DD-RSH-CAM gives orthorhombic MgSiN2 (space group Pna21) a computed difference between the lowest direct and fundamental band gaps (E_dir − E_g) in DD-RSH-CAM of 0.47 eV.

r2SCAN meta-GGA gives the (211) surface of defect zinc-blende Si3P4 (remark: may be polar) a surface energy γ of 1.02 J m⁻².

r2SCAN meta-GGA gives Zn2Al2Se5 (space group Cmc21) a density of 4.39 g/cm³, an energy above the lowest-energy combination of other phases of 35 meV/atom and a cohesive energy (E_coh) of 3.46 eV per atom.

r2SCAN meta-GGA predicts that the (311) surface of Ga2Zr (space group Cmmm) has a workfunction of 4.23 eV.